Calculated properties

Hg2SnGeP4 (I-4); DFT-HSE06; computed Eg (direct): 0.608 eV
Pb4MgS3Se2 (I4mm, #107); DFT-HSE06; computed Eg (direct): 1.224 eV; harmonic mean of the directional hole effective masses: 0.268 m0